Calculated properties

We ran DFT-r2SCAN on ScIrAl [P-62m] and found that its unscreened free-carrier plasma energy ħω_p is 3.58 eV, its smallest principal Drude plasma energy ħω_p is 2.72 eV, its energy of the lowest plasmon mode is 16.05 eV, its total solar absorptance of an opaque surface is 41 %, its T_vis of a 10 nm film is 24 % and its spectral width of the hyperbolic regime is 0.00 eV.
We ran DFT-r2SCAN on Sr4Ag5Zn2 [P2/m] and found that its unscreened free-carrier plasma energy ħω_p is 4.07 eV, its smallest principal Drude plasma energy ħω_p is 3.74 eV, its energy of the lowest plasmon mode is 9.08 eV, its −Re(ε)/Im(ε) at a wavelength of 633 nm is 0.99, its total solar absorptance of an opaque surface is 31 % and its T_vis of a 10 nm film is 40 %.
When YPt2Al3 [P6/mmm] is calculated with DFT-r2SCAN, the unscreened free-carrier plasma energy ħω_p is 4.39 eV, the smallest principal Drude plasma energy ħω_p is 3.75 eV, the energy of the lowest plasmon mode is 16.00 eV, the −Re(ε)/Im(ε) at a wavelength of 633 nm is 0.56, the total solar absorptance of an opaque surface is 35 % and the T_vis of a 10 nm film is 34 %.
When Sc5Cu2Sb [I4/mcm] is calculated with DFT-r2SCAN, the unscreened free-carrier plasma energy ħω_p is 1.98 eV, the smallest principal Drude plasma energy ħω_p is 1.73 eV, the energy of the lowest plasmon mode is 14.01 eV, the −Re(ε)/Im(ε) at a wavelength of 633 nm is 0.23, the total solar absorptance of an opaque surface is 46 % and the T_vis of a 10 nm film is 41 %.
We ran DFT-r2SCAN on Ba2SrZn6 [P6/mmm] and found that its unscreened free-carrier plasma energy ħω_p is 4.46 eV, its energy of the lowest plasmon mode is 9.79 eV, its −Re(ε)/Im(ε) at a wavelength of 633 nm is 1.3, its total solar absorptance of an opaque surface is 31 %, its T_vis of a 10 nm film is 49 % and its spectral width of the hyperbolic regime is 0.00 eV.
We ran DFT-r2SCAN on Ru5Al6 [Immm] and found that its unscreened free-carrier plasma energy ħω_p is 4.28 eV, its smallest principal Drude plasma energy ħω_p is 3.66 eV, its energy of the lowest plasmon mode is 21.64 eV, its −Re(ε)/Im(ε) at a wavelength of 633 nm is 0.21, its total solar absorptance of an opaque surface is 41 % and its T_vis of a 10 nm film is 29 %.
When LaAu2Sn [Fm-3m] is calculated with DFT-r2SCAN, the unscreened free-carrier plasma energy ħω_p is 6.23 eV, the energy of the lowest plasmon mode is 12.43 eV, the −Re(ε)/Im(ε) at a wavelength of 633 nm is 0.96, the total solar absorptance of an opaque surface is 31 %, the T_vis of a 10 nm film is 43 % and the absorptive part ε_2 of the interband dielectric function averaged from 800 to 2500 nm is 40.
When La4Sb2PTe [P2/m] is calculated with r²SCAN+rVV10, the unscreened free-carrier plasma energy ħω_p is 3.09 eV, the smallest principal Drude plasma energy ħω_p is 3.01 eV, the energy of the lowest plasmon mode is 0.89 eV, the width of the transparency window above the plasmon is 0.19 eV, the total solar absorptance of an opaque surface is 65 % and the T_vis of a 10 nm film is 44 %.